Calculated properties

r2SCAN predicts that Ho<sub>5</sub>Tm<sub>3</sub>Ir<sub>2</sub>Al<sub>2</sub> intermetallic [F-43m] has a bulk elastic modulus of 75 GPa.
r2SCAN gives HfZrTiSi<sub>4</sub>SbSe [Amm2] a crystallographic density D<sub>x</sub> of 6.61 g/cm³, a ΔE vs. competing phases of 16 meV per atom, a cohesive energy of the solid of 5.26 eV atom⁻¹ and a density of states at the Fermi level of 0.19 per eV per atom.